Computed values

r2SCAN run on WIr₈ (I4/mmm, No. 139) finished: bulk modulus = 370 GPa
PET-OMat-S (machine-learned potential) run on Ba₂Os₃O₈ (C2/m, No. 12) finished: bulk modulus = 104 GPa
PET-OMAD-S (machine-learned potential) run on Pb₃S₂Se (C2/c, No. 15) finished: bulk modulus = 51 GPa
r2SCAN run on Ti₃TaTl₂C₂ (P3m1, No. 156) finished: bulk modulus = 141 GPa
HSE06 run on TaCo (R-3m, No. 166) (remark: doubtful: the cell is unstable against strain in DFT) finished: bulk modulus = 162 GPa
PBEsol run on ScInAl₂N₄ (C2/m, No. 12) finished: bulk modulus = 223 GPa
PET-OMAD-S (machine-learned potential) run on ZrNb₂AlC₂ (P6₃/mmc, No. 194) finished: bulk modulus = 170 GPa
rVV10 run on Pb₂CdO₂I₂ (C2/m, No. 12) finished: bulk modulus = 34 GPa
SevenNet-l3i5 (machine-learned potential) run on IrCo₆Pt₅ (Cmmm, No. 65) finished: bulk modulus = 212 GPa
r2SCAN run on MgNiGa₅ (P4/mmm, No. 123) finished: bulk modulus = 79 GPa
HSE06 run on K₂CuCoH₆ (P-3m1, No. 164) finished: bulk modulus = 27 GPa
r2SCAN run on Sr₅PbTe₆ (P-31m, No. 162) finished: bulk modulus = 36 GPa
SOGGA11 run on Hg₃MgS₄ (Amm2, No. 38) finished: bulk modulus = 41 GPa
PBEsol run on CsInBiH (P3m1) finished: bulk modulus = 20 GPa
MACE-MPA-0 (machine-learned potential) run on Mo₄GaGeC₂ (P-6m2, No. 187) finished: bulk modulus = 188 GPa
PBEsol run on AgCd2AlSe4 (I-42m) finished: bulk modulus = 57 GPa